Simulation summary

[DFT-r2SCAN] ZrAg₂ in P6/mmm, (101̄1) slab: work function Φ = 4.05 eV
[DFT-HSE06] ZnSn2Te in R3m: net magnetization = 0.00 μB per atom
[r2SCAN, from the optical spectrum] U₂Mo₂C₃ in C2/m, wavelength: 633, thickness: 10: plasma frequency of the Drude term = 2.05 eV
[DFT-r2SCAN] Pd2Cu11Zn7 in P4/mmm, (113) surface: E_surf = 1.47 J m-2
[r2SCAN+rVV10] TlIn₃P₄ in P4̄3m: B0 = 67 GPa
[r2SCAN+rVV10 with the gap of HSE06, with independent particles] CaBi₂O₄ in Pbam: extinction coefficient κ of the film at a wavelength of 193 nm = 1.17, n_film(193 nm) = 2.27
[r2SCAN+rVV10] HfSnO₃ in R3̄, (0001) slab: ionization energy = 5.27 eV
[DFT-r2SCAN] Cu₂MgO₄ in Pca2₁: enthalpy of formation = -1.31 eV per atom
[strained cells' levels (r2SCAN, without spin-orbit coupling)] ZrAuAl in F4̄3m, temperature: 900, bands: hse06, carriers: holes, doping: 19: hole deformation potential Ξh = 2.4 eV
[DFT-r2SCAN] BaPbSi in Pmn2₁: calculated E_gap = 0.46 eV
[DFT-r2SCAN] NaPtRhO₄ in Pmmn: net magnetization = 0.00 μB per atom
[DFT-PBEsol] Mg₃Zr₄N₇ in I4/mmm: calculated E_gap = 0.00 eV
[r2SCAN0] Al2WO6 in P6/mcc: calculated Eg (direct) = 6.72 eV, volumetric mass density = 4.39 g/cm³, signed distance to the hull of all other phases (positive above) = 205 meV atom⁻¹
[DFT-r2SCAN] Laves phase KBi₂, (111) slab: E_surf = 0.27 J m-2
[r2SCAN+rVV10] Ba₄PtBi₂ in I4̄2d: calculated E_gap = 0.41 eV
[DFT-HSE06] SrCdSn₂O₆ in R3̄: volume per atom = 13.8 A^3/atom